DFT results

PBEsol predicts that a 2D sheet of WMoS$_2$Te$_2$ has a hole conductivity effective mass (directional harmonic mean) of 0.570 m_0.

PBEsol gives Sc4In3AlN8 [Pm] a hole conductivity effective mass (directional harmonic mean) of 0.477 m_0.

PBE predicts that monoclinic Hf$_3$ZrS$_6$Se$_2$ [Pm, no. 6] has a hole conductivity effective mass (directional harmonic mean) of 0.398 m_0.

AM05 predicts that rhombohedral Li$_2$TaNbO$_6$ [R3, no. 146] has a hole conductivity effective mass (directional harmonic mean) of 2.075 m_0.

SCAN gives Sr2HfTiO6 [Pmm2] (+4.5% shear strain between [010] and [100]) (remark: doubtful) a hole conductivity effective mass (directional harmonic mean) of 1.300 m_0.

PBE predicts that tetragonal Pb$_2$HfZrO$_6$ [P4/mmm, no. 123] (remark: doubtful) has a hole conductivity effective mass (directional harmonic mean) of 1.731 m_0.

rSCAN predicts that tetragonal BaSc$_2$ZrO$_6$ [P4/mmm, no. 123] has a hole conductivity effective mass (directional harmonic mean) of 1.007 m_0.

mBJ gives orthorhombic SnSi$_4$C$_5$ [Imm2, no. 44] (+0.5% (001) biaxial strain) (remark: doubtful) a hole conductivity effective mass (directional harmonic mean) of 0.646 m_0.

LDA gives half-Heusler HfPtSn a hole conductivity effective mass (directional harmonic mean) of 0.413 m_0.

PBEsol predicts that monoclinic MgHfSi$_2$O$_7$ [C2, no. 5] (-2.4% (010) biaxial strain) (remark: doubtful) has a hole conductivity effective mass (directional harmonic mean) of 2.721 m_0.

optB88-vdW predicts that tetragonal LiInCl$_2$ [P4/mmm, no. 123] has a hole conductivity effective mass (directional harmonic mean) of 0.802 m_0.

PBEsol predicts that willemite-II Si$_3$N$_4$ [I$\bar{4}$3d, no. 220] (+1.2% (111) biaxial strain) (remark: doubtful) has a hole conductivity effective mass (directional harmonic mean) of 1.259 m_0 and an E$_{strained}$ − E$_{unstrained}$ of 5.014 meV atom⁻¹.

PBE predicts that hexagonal GeHfO$_4$ [P6$_3$mc, no. 186] (remark: doubtful) has a hole conductivity effective mass (directional harmonic mean) of 3.031 m_0.

PBE predicts that monoclinic SiO$_2$ [C2/c, no. 15] (remark: doubtful) has a hole conductivity effective mass (directional harmonic mean) of 2.586 m_0.

r2SCAN predicts that tetragonal Sc$_2$AlN$_3$ [I$\bar{4}$m2, no. 119] has a hole conductivity effective mass (directional harmonic mean) of 4.656 m_0.

PW91 predicts that trigonal InGa$_2$N$_3$ [P3m1, no. 156] (applied [11$\bar{2}$0]–[0001] shear of +2.25%) has a hole conductivity effective mass (directional harmonic mean) of 0.340 m_0.

PBEsol predicts that trigonal La$_2$O$_2$Se [P$\bar{3}$m1, no. 164] (uniaxial [0001] strain of +2%) has a hole conductivity effective mass (directional harmonic mean) of 0.887 m_0, an E$_{strained}$ − E$_{unstrained}$ of 3.129 meV atom⁻¹ and a uniaxial stress (tension positive) of 2.527 GPa.

PBE predicts that trigonal Sc$_2$InN$_3$ [P$\bar{3}$m1, no. 164] (ε = +2% along [0001], all other strain components zero) has a hole conductivity effective mass (directional harmonic mean) of 0.415 m_0.

PBEsol predicts that orthorhombic HfMoO$_5$ [Pmn2$_1$, no. 31] (under 2 GPa pressure) (remark: doubtful) has a hole conductivity effective mass (directional harmonic mean) of 3.511 m_0.

PBEsol gives cubic MgCdGa$_4$O$_8$ [F$\bar{4}$3m, no. 216] (remark: doubtful) a hole conductivity effective mass (directional harmonic mean) of 3.070 m_0.

PBE+D3 predicts that Bi6S2Se3Te4 [Cm] (remark: doubtful: the gap is so narrow that the bands may be inverted) has a hole conductivity effective mass (directional harmonic mean) of 0.120 m_0.

PBE predicts that Cs2ClBr [C2/m] (remark: doubtful) has a hole conductivity effective mass (directional harmonic mean) of 2.574 m_0.

PBEsol gives SrAl2ZrO6 [Imm2] (remark: doubtful) a hole conductivity effective mass (directional harmonic mean) of 1.299 m_0.

rVV10 gives monoclinic Al$_3$B$_4$N$_7$ [Cm, no. 8] (under 2 GPa pressure) a hole conductivity effective mass (directional harmonic mean) of 1.291 m_0.